Computed values

1. intermetallic MgNi$_{12}$Al$_{3}$ (P4/mmm): r²SCAN hyperbolic window width ΔE 0.00 eV, C* 3, L* 85, a* -1, b* value 3, lowest plasma energy E$_{p}$ over electric-field directions 3.48 eV